| Formula | Space group | Theory | Result | expt. |
|---|---|---|---|---|
| Na2AmIO6 | R-3 | r2SCAN | hull distance 81 meV atom⁻¹; cohesive energy 3.92 eV per atom; theoretical density 6.37 g cm⁻³; formation energy per atom including spin-orbit coupling -1.653 eV per atom | - |
| strontium zirconium selenide SrZr2Se4 | Cmcm, #63 | r2SCAN+rVV10 | Zr–Se nearest-neighbor distance 2.66 Å; Sr–Se nearest-neighbor distance 3.06 Å | - |
| Pt2Ag8Au intermetallic | C2/m, #12 | r2SCAN | mean Bader atomic volume of platinum 18.8 Å^3; mean Bader atomic volume of silver 16.0 Å^3; mean Bader atomic volume of gold 19.6 Å^3 | - |
| rubidium cerium sulfide RbCe2S6 | Immm, #71 | r2SCAN+rVV10 | saturation magnetic polarisation Js 0.050 T; spin polarization ratio at the Fermi level 100 % | - |
| Ca2SiTe4 | Pnma, #62 | r2SCAN+rVV10 | effective mass of electrons along the crystallographic b axis 0.57 m_0; electron effective mass along [100] 0.76 m_0; electron effective mass along c 1.9 m_0 | - |
| BaAg2GeTeS3 | P1, #1 | r2SCAN+rVV10 | average Bader charge of Ag 0.31 e; average Bader charge of Ba 1.50 e; average Bader charge of Ge 1.20 e; average Bader charge of Te -0.52 e; average Bader charge of S -0.93 e | - |
| barium bismuth arsenide Ba4BiAs2 | I-42d, #122 | r2SCAN+rVV10 | DOS at EF 1.09 per eV per atom | - |
| zirconium nickel nitride Zr6Ni2N | C2/m, #12 | r2SCAN | imaginary dielectric function ε2 (interband only) at 3 eV 13; imaginary dielectric function ε2 (interband only) at 5 eV 8.8 | - |
| MnAgAuZn intermetallic | F-43m, #216 | r2SCAN | Re(ε) at 633 nm -13; imaginary part of the dielectric constant at a wavelength of 633 nm 4.9 | - |
| silver indium zirconium telluride AgInZrTe3 | P21/m, #11 | r2SCAN+rVV10 shifted to the HSE06 gap | refractive index extrapolated to infinite wavelength 4.42; optical permittivity ε_opt 19.5; RI at 589 nm 3.91; static electronic birefringence 0.668; birefringence at a wavelength of 589 nm 0.162; photon energy at which the direct absorption coefficient reaches 1 μm⁻¹ 0.33 eV | - |
| sodium copper uranium selenide NaCuUSe3 | Cmcm, #63 | r2SCAN | DOS effective mass md* of the conduction band 3.3 m_0; effective density of states for electrons at T = 300 K 1.5e+20 per cm³; splitting between the lowest CB and the next like-spin CB 0.18 eV; ΔE from CBM to opposite-spin CBM 1.06 eV; effective mass of a hole (m*h) 3.7 m_0; m*_DOS,h 3.2 m_0 | - |
| IrP3O9 | Cc | r2SCAN | mean Bader atomic volume of iridium 13.5 Å^3; mean Bader atomic volume of phosphorus 2.8 Å^3; mean Bader atomic volume of oxygen 14.9 Å^3 | - |
| Na2CaMgBi2 intermetallic | Pmc21, #26 | r2SCAN+rVV10 | computed VBM–CBM gap 0.61 eV | - |
| Cu3SbS3 | P212121 | HSE06 | computed VBM–CBM gap 1.99 eV | Cu3SbS3 (phase not stated): band gap = 1.83 eV (approximate value) |
| BiGaCrO6 | P42nm | r2SCAN | band-gap shift per unit pressure 3.1 meV/GPa; computed band gap volume deformation potential -0.62 eV; computed volume deformation potential of the minimum direct band gap -0.92 eV; log-log slope of magnetic moment versus volume 0.40; modulus of hydrostatic compression 202 GPa | - |
| SmIrIn intermetallic | P-62m, #189 | r2SCAN | atomic volume 21.9 Å³/atom | - |